La5Ag2Sn (I4/mcm) by LDA (remark: doubtful: it includes the strain energy of another functional's geometry) => formation energy per atom -0.33 eV/atom
SrCo2SiGe (I4mm, no. 107) by HSE06 (remark: doubtful: a missing or small moment may come from starting with too little spin, or none) => atomic volume 16.8 Å^3/atom
CsTlF2 (Amm2) by PET-MAD-S 1.6 (machine-learned potential) => atomic volume 25.4 Å^3/atom
Zn3CuSe4 (P-43m) by mBEEF => atomic volume 22.6 Å^3/atom